Computed values

We ran PBE on MgGa4 in Cmmm and found that its formation enthalpy is -0.1 eV per atom.
When Mn2CrO4 in C2/c is calculated with r²SCAN+U, the formation enthalpy is -2.2 eV per atom.
When Ca2TeCl2 in R-3m is calculated with r²SCAN+rVV10, the formation enthalpy is -2.4 eV per atom.
When KScSiO$_{4}$ in #159 is calculated with r2SCAN, the formation enthalpy is -3.1 eV per atom.
When LuZnSn$_{2}$ in #129 is calculated with r2SCAN, the formation enthalpy is -0.4 eV per atom.
We ran r2SCAN on La$_{2}$Pt$_{2}$Sb in #15 and found that its formation enthalpy is -1.2 eV per atom.
We ran HSE06 on orthorhombic AgTaO$_{3}$ in #63 and found that its formation enthalpy is -2.1 eV per atom.
When CsAgCl$_{2}$ in #47 is calculated with r2SCAN, the formation enthalpy is -1.4 eV per atom.
When CsAuTe$_{2}$ in #63 is calculated with HSE06, the formation enthalpy is -0.6 eV per atom.
When Li$_{9}$BN$_{4}$ in #12 is calculated with r2SCAN, the formation enthalpy is -0.6 eV per atom.
We ran r²SCAN+rVV10 on LuSc$_{2}$O$_{3}$Cl$_{3}$ in #59 and found that its formation enthalpy is -3.3 eV per atom.
When Rb$_{2}$Ba$_{4}$S$_{5}$ in #164 is calculated with r²SCAN+rVV10, the formation enthalpy is -2.1 eV per atom.
We ran r2SCAN on Ba$_{2}$AuP in #63 and found that its formation enthalpy is -1.0 eV per atom.
We ran PBE on MnAu$_{2}$ in #65 and found that its formation enthalpy is 0.0 eV per atom.
We ran r²SCAN+rVV10 on RaCd2As2 in Pnma and found that its formation enthalpy is -0.7 eV per atom.
When LiScGe$_{2}$O$_{6}$ in #31 is calculated with r2SCAN, the formation enthalpy is -2.4 eV per atom.
When TlCoMn$_{3}$O$_{8}$ in #164 is calculated with r²SCAN+rVV10, the formation enthalpy is -1.8 eV per atom.
We ran r2SCAN on Mg$_{3}$Fe$_{9}$Cr$_{4}$O$_{24}$ in #1 and found that its formation enthalpy is -2.0 eV per atom.
We ran PBE on TlSi$_{2}$Te in #164 and found that its formation enthalpy is 0.0 eV per atom.
When FeAl(PO$_{4}$)$_{2}$ in #1 is calculated with r²SCAN+U, the formation enthalpy is -2.6 eV per atom.
We ran r²SCAN+rVV10 on NbTe$_{2}$Br$_{6}$ in #2 and found that its formation enthalpy is -0.7 eV per atom.
When RuAsTe in P21/c is calculated with r2SCAN, the formation enthalpy is -0.3 eV per atom.
We ran r2SCAN on MnZrO$_{3}$ in #148 and found that its formation enthalpy is -2.9 eV per atom.
We ran r2SCAN on Nb$_{2}$NiOs$_{5}$ in #123 and found that its formation enthalpy is -0.1 eV per atom.